Experiment gives ZrS (NaCl type, Fm-3m) a band gap of 0 eV (a metal, no gap). zirconium monosulfide (I41md, no. 109) was studied in B1WC (remark: doubtful), where its calculated maximum gap around the Fermi energy equals 0.624 eV and its calculated E_LUMO − E_HOMO equals 0.624 eV. Within r2SCAN-L, Ta5W5Mo2 (C2/m) is found to have an electronic density of states near the Fermi level (within about 0.4 eV) of 0.599 states/eV per atom. An As atom occupying a Ta lattice site in D022 TaPd3 (I4/mmm, no. 139) (site fraction 1/9) was studied in PBEsol, where its ΔE_sub equals 1.16 eV. Neutral Hf on the Fe site in ordered Hf0.5Ti0.5FeIrGa (P-4m2, no. 115) (32-atom host supercell) was studied in PBEsol, where its electronic density of states near the Fermi level (within about 0.4 eV) equals 0.421 states/eV per atom, its spin polarisation near the Fermi level equals 25.12 %, its total spin magnetic moment of the cell equals 2.013 μB and its largest atomic spin magnetic moment equals 0.359 μB. Within PET-OMAD-S (machine-learned potential), a Sb atom occupying a Se lattice site (site 3 of 4) in HfZr2TaSe8 (P2/m, no. 10) (site fraction 1/16) (remark: doubtful: it includes the strain energy of another functional's geometry) is found to have a ΔE_sub of 1.74 eV. Cl substituting for Se (site 2 of 4) in TiHf2TaSe8 (P2/m) (1 in 16) was studied in HSE06+D3(BJ) (remark: doubtful: a reported test of magnetic order or of stability may not show what is said of it), where its electronic density of states near the Fermi level (within about 0.4 eV) equals 0.157 states/eV per atom. Within r2SCAN, Hf5TaC2 (P3m1) is found to have an electronic density of states near the Fermi level (within about 0.4 eV) of 0.692 states/eV per atom. The (11-20) surface plane of RbGeSbBr6 (P312, no. 149) (film thickness 7.2 Å) was studied in HSE06, where its valence band maximum below the vacuum level equals 6.65 eV. Within TM, a neutral Te-on-W antisite (site 1 of 4) in TaW4S9Te (R3m) (45-atom cell) is found to have an electronic density of states near the Fermi level (within about 0.4 eV) of 0.213 states/eV per atom. The (100) surface plane of LaAg2Al2 (P4/nmm, no. 129) (film thickness 13.2 Å) was studied in r2SCAN, where its E_surf equals 1.19 J m-2. Within r2SCAN, TiNi3Si4 (Pmc21) is found to have a heat of formation of -0.44 eV atom⁻¹. Within HSE06, PtPd8As2 (P-1, no. 2) is found to have an electronic density of states near the Fermi level (within about 0.4 eV) of 0.472 states/eV per atom. Na substituting for W in WAl5 (P6322) (1 in 8) was studied in OFR2, where its electronic density of states near the Fermi level (within about 0.4 eV) equals 0.255 states/eV per atom. Within HSE12s+SOC, a freestanding sheet of TaNbAgS4 is found to have an electronic density of states near the Fermi level (within about 0.4 eV) of 0.325 states/eV per atom. SrSnS2 (Cm, no. 8) was studied in PET-OMat-S (machine-learned potential), where its heat of formation equals -1.30 eV atom⁻¹. A W atom occupying a Mo lattice site in Ba2CoMoO6 (Fm-3m, no. 225) (site fraction 1/4) was studied in vdW-DF-cx (remark: doubtful: it includes the strain energy of another functional's geometry), where its ΔE_sub equals -0.79 eV. Within r2SCAN, a neutral missing Sr atom (4-fold site) in Sr5BiAs2 (I4/mcm, no. 140) (32-atom host supercell) is found to have a mean radial shift ⟨Δr⟩ of the defect's first neighbours (negative if inward) of 0.152 angstrom and a maximum host-atom displacement of 0.257 angstrom. Within r2SCAN+rVV10, ordered TlAl0.5Ga0.5Se2 (I-42m, no. 121) is found to have a Hill shear modulus of 17.29 GPa, an E_Hill of 44.50 GPa, a frequency of the highest optical mode at Γ in the computed cell of 373.2 1/cm, a VRH Poisson's ratio of 0.287, a speed of sound (longitudinal, polycrystalline) of 2.967 km s⁻¹ and a vt (polycrystal) of 1.622 km s⁻¹. Within r2SCAN+rVV10, a P atom occupying an As lattice site in Ba2Pt6GeAs (R-3m, no. 166) (site fraction 1/4) is found to have a ΔE_sub of -0.88 eV. Within PBEsol, IrCu3 (R-3m, no. 166) is found to have a c33 of 335.9 GPa, a c44 of 69.57 GPa, a VRH Poisson's ratio of 0.321, a speed of sound (longitudinal, polycrystalline) of 5.062 km s⁻¹, a vt (polycrystal) of 2.602 km s⁻¹ and a θD from the mean sound velocity of 376.1 K. Within r2SCAN, the (11-20) surface plane of MgSn2As2 (R-3m, no. 166) (film thickness 4.0 Å) is found to have an E_surf of 0.50 J m-2. Within BEEF-vdW, a Sn atom occupying an As lattice site in BaZrAs2O8 (C2/m, no. 12) (site fraction 1/8) (remark: doubtful: it includes the strain energy of another functional's geometry) is found to have a ΔE_sub of 2.02 eV. Within r2SCAN+rVV10+SOC, the (110) surface plane of LaTl5S4 (C2/m, no. 12) (film thickness 8.1 Å) (remark: doubtful: it includes the strain energy of another functional's geometry) is found to have an E_surf of 0.49 J m-2. MoCo3Al2 (P4/mmm, no. 123) was studied in v2-sregTM, where its electronic density of states near the Fermi level (within about 0.2 eV) equals 0.449 states/eV per atom.